Calculated properties

Crystal, Symmetry, Method, E_f [eV atom⁻¹], experiment
Co4F11, P1, r2SCAN+U, -2.13, -
NaAcTc2O6, Pmn21, r2SCAN+rVV10, -2.35, -
CaTiO2(OH)2, Fdd2, r2SCAN+rVV10, -2.53, -
AgSiBO4, I-4, r2SCAN meta-GGA, -2.23, -
Pd3Sb, Pmma, r2SCAN meta-GGA, -0.39, -
LiCaSb, Pnma, r2SCAN+rVV10, -1.11, -
KNbF6, R-3, GGA-PBE, -3.19, -
CsRbPdI4, I-4m2, r2SCAN+rVV10, -1.09, -
RbCrO2, R-3m, GGA-PBE, -1.63, -
Sc3Fe4AlGe, I212121, r2SCAN meta-GGA, -0.35, -
MAX-phase Ti2GaN, -, GGA-PBE, -1.21, -
TlTa2Se4, P3m1, vdW-DF-cx, -0.73, -
Y2CI, P63/mmc, r2SCAN+rVV10, -0.97, -
K6CuSi2O8, P-1, r2SCAN meta-GGA, -2.19, -
LiPO3, Ibam, HSE06 hybrid DFT, -2.38, "LiPO3 (monoclinic, P2/c): formation enthalpy -1254.8 kJ/mol (298 K)"
Ag3SbS4, Cc, r2SCAN meta-GGA, -0.14, -
La3YMg2Hf2O12, P1, r2SCAN meta-GGA, -3.63, -
Cs2Ta3I5Br4, C2/m, rev-vdW-DF2, -0.95, -
Ti2NbMo, Fm-3m, r2SCAN meta-GGA, 0.07, -
CsNa3O2, R-3m, rev-vdW-DF2, -1.28, -
TlFe2S2, Cmcm, r2SCAN meta-GGA, -0.47, -
Cs2AgWBr6, Fm-3m, r2SCAN+rVV10, -1.12, -
KLiCd2BiSb, Amm2, r2SCAN meta-GGA, -0.40, -
BaFe2(PO4)2, P-1, r2SCAN meta-GGA, -2.41, -
MgGeP2, P41212, r2SCAN+rVV10, -0.31, -
Ag2HgS2, P21/c, r2SCAN meta-GGA, -0.14, -
Ce2TcSi3, P6/mmm, GGA-PBE, -0.64, -
FePd5H, Cm, r2SCAN meta-GGA, -0.08, -
NaAg(NO2)2, Pmm2, r2SCAN meta-GGA, -0.53, -
Mo4H3, P3m1, r2SCAN meta-GGA, 0.11, -
NiWF6, R-3, r2SCAN+U, -2.55, -
Na2Li2PbO4, Cmcm, r2SCAN meta-GGA, -1.57, -